Computed values

lutetium silicide (LuSi) (Cmcm) (0.2 at.% excess Lu) was studied in r²SCAN + transition-state theory with r²SCAN vibrations (remark: this method missed its lab check on diffusion in compounds; a lower path may exist), where its -d ln D/d(1/kBT) at 300 °C, D being the net-transport (not tracer) diffusivity of Lu along a equals 3.54 eV, its log10 D_Lu (cm²/s) at 100 °C, ∥ a, net transport, not tracer equals -50.6, its log10 D_Lu (cm²/s) at 300 °C, ∥ a, net transport, not tracer equals -33.9, its log10 D_Lu (cm²/s) at 400 °C, ∥ a, net transport, not tracer equals -29.3, its pre-exponential term D0 of Lu diffusion along [100] (net transport, not tracer) equals 0.002 cm²/s and its activation volume of the non-tracer, net-transport diffusivity of Lu in the [100] direction equals 0.98 atomic volumes.

intermetallic Al3Lu (Pm-3m) (0.2 at.% excess Lu) was studied in RPBE + transition-state theory with r²SCAN vibrations (remark: the same calculation in r2SCAN missed its lab check on diffusion in compounds; a lower path may exist), where its Arrhenius activation energy of the Lu net-transport diffusion coefficient (not the tracer one) at 300 °C equals 1.45 eV, its log10 D_Lu (cm²/s) at 100 °C, net transport, not tracer equals -23.5, its log10 D_Lu (cm²/s) at 300 °C, net transport, not tracer equals -16.7 and its log10 D_Lu (cm²/s) at 400 °C, net transport, not tracer equals -14.8.

Within PBEsol + transition-state theory with r²SCAN vibrations, Al2Lu (Fd-3m) (0.2 at.% excess Lu) (remark: the same calculation in r2SCAN missed its lab check on diffusion in compounds; a lower path may exist) is found to have an Arrhenius activation energy of the Lu net-transport diffusion coefficient (not the tracer one) at 300 °C of 1.86 eV, a log10 D_Lu (cm²/s) at 100 °C, net transport, not tracer of -29.5, a log10 D_Lu (cm²/s) at 300 °C, net transport, not tracer of -20.7 and a log10 D_Lu (cm²/s) at 400 °C, net transport, not tracer of -18.3.